crystal  space group  method  remark  calculated band-gap energy [eV]  observed
triclinic MgSO4·11H2O  P-1  hybrid DFT (HSE06)  -  7.10  -
monoclinic BeTlRbBr4  P21/m  hybrid DFT (HSE06)  -  5.10  -
monoclinic C13H14O2  P21  hybrid DFT (HSE06)  -  3.73  -
monoclinic In2ZnAg3  C2/c  DFT (r2SCAN)  -  0.00  -
triclinic Rb2B10O14(OH)4·H2O  P-1  hybrid DFT (HSE06)  -  7.72  -
trigonal PtPbTeO6  P-31c  hybrid DFT (HSE06)  -  3.18  -
monoclinic SnSe3  P21/m  hybrid DFT (HSE06)  -  0.00  -
tetragonal Mn2BiSrO6  I4mm  hybrid DFT (HSE06)  -  0.00  -
monoclinic PuCCl  C2/m  hybrid DFT (HSE06)  -  0.00  -
MgIr4Ga3  R-3m  DFT (r2SCAN)  -  0.00  -
orthorhombic RbGeB3O7  Pna21  hybrid DFT (HSE06)  -  6.70  -
monoclinic NdAgRbCl5  C2/c  hybrid DFT (HSE06)  4f levels left out  4.78  -
rhombohedral K5HCl4  R-3m  hybrid DFT (HSE06)  -  4.70  -
orthorhombic octasulfur monoxide (S8O)  Pca21  hybrid DFT (HSE06)  -  3.19  -
monoclinic PtLa4SeS2  P2/m  r2SCAN+rVV10  -  0.00  -
tetragonal CrBi2O6  P42/mnm  DFT (r2SCAN)  -  0.00  CrBi2O6 (phase not stated): band gap = 2.05 eV